Simulation summary

Formula & Symmetry & Case & Functional & Remark & ω_max(Γ) [cm^-1] \\
\hline
Ti4MoCo3 & P4/mmm & - & HSE12 & without LO-TO splitting & 317 \\
RbAu3Si & R3m & +0.5% (11-20) biaxial strain & PBEsol & without LO-TO splitting & 310 \\